With B3LYP-D4/C-PCM with no outer waters, we obtain for aqueous [Cu(C5HF6O2)(H2O)2] (distorted tetrahedral, singlet, ligand bound by 2 carbonyl O; ligand, in any protonation state: hexafluoroacetylacetonate) a shortest bond length from Cu to the ligand's carbonyl O of 2.065 Å, a longest bond length from Cu to the ligand's carbonyl O of 2.082 Å, a shortest copper–water bond length of 2.098 Å and a greatest copper–oxygen bond length to an aqua ligand of 2.214 Å.